Computed values

We ran DFT (r2SCAN) on In2Pd8Y (No. 12) and found that its volume is 16.7 Å³ per atom.